DFT results

[r²SCAN] CoNiCu₂ (#187): density = 9.18 g/cm³, energy above competing phases = 103 meV/atom, cohesive energy = 4.20 eV/atom, states at Fermi level = 0.53 per eV per atom
[r²SCAN] Al2Ti6N9H2 (P-3m1): density = 4.31 g/cm³, cohesive energy = 5.96 eV/atom, states at Fermi level = 0.25 per eV per atom
[r²SCAN] ZnGaAsS (#160): density = 4.72 g/cm³, energy above competing phases = 40 meV/atom, cohesive energy = 3.21 eV/atom
[r²SCAN] CdGa₄ON₄ (#36): density = 6.33 g/cm³, energy above competing phases = 32 meV/atom, cohesive energy = 4.17 eV/atom
[r²SCAN] BPO₃ (#146): density = 2.75 g/cm³, energy above competing phases = 166 meV/atom, cohesive energy = 5.75 eV/atom
[r2SCAN+U] TlCuO (#62): density = 7.87 g/cm³, energy above competing phases = 40 meV/atom